La4NiRh intermetallic [P21/m, #11] by r²SCAN → main component V_zz of the EFG tensor at Ni 5.34 ×10²¹ V/m², quadrupole asymmetry parameter for nickel 0.77, Ni quadrupolar coupling constant C_Q (absolute value) 20.9 MHz, highest nuclear quadrupole resonance frequency of nickel 11.4 MHz, main component V_zz of the EFG tensor at Rh -11.1 ×10²¹ V/m², quadrupole asymmetry parameter for rhodium 0.51
strontium rhodium platinum boride (Sr2Rh4PtB4) [Fmmm, #69] by r²SCAN → number of 4d electrons per rhodium atom in filled states 8.3, occupied Rh 4d band center relative to the Fermi level -3.43 eV, number of 5d electrons per platinum atom in filled states 8.8, occupied Pt 5d band center relative to the Fermi level -4.34 eV, number of 2p electrons per boron atom in filled states 2.5, occupied B 2p band center relative to the Fermi level -4.06 eV
MoW3Te2Se6 [P3m1, #156] by r²SCAN → band gap E_g neglecting spin-orbit coupling (r2SCAN) 0.61 eV
NiZnGa4 [P4/mcc] by r²SCAN → Im ε_inter at ħω = 0.5 eV 90, Im ε_inter at ħω = 0.75 eV 65, Im ε_inter at ħω = 1 eV 42, Im ε_inter at ħω = 1.25 eV 32, Im ε_inter at ħω = 1.5 eV 36, Im ε_inter at ħω = 2 eV 30
cesium rubidium bismuth oxide (CsRbBi2O4) [C2, #5] by r²SCAN → number of 6p electrons per bismuth atom in filled states 1.6, band center ε_6p − E_VBM of occupied Bi states -2.88 eV, number of 2p electrons per oxygen atom in filled states 5.1, band center ε_2p − E_VBM of occupied O states -1.85 eV
Ba3Ca4Ag4 intermetallic [Immm, #71] by r²SCAN → elastic shear modulus 8.0 GPa, E 21.5 GPa, Poisson's ratio ν 0.34, ρ 4.25 g cm⁻³, hydrostatic bulk modulus 22.9 GPa, A^U 0.81
holmium copper manganese oxide (HoCu3Mn4O12) [Im-3, #204] by r2SCAN+U (remark: 4f levels left out) → net magnetic moment excluding 4f moments 10.00 μB per formula unit, magnetization μ₀M without 4f moments 0.61 T, spin polarization P at E_F (%, excl. 4f moments) 100
PdAuIn2 [P-3m1] by r²SCAN → computed E_g^SOC 0.00 eV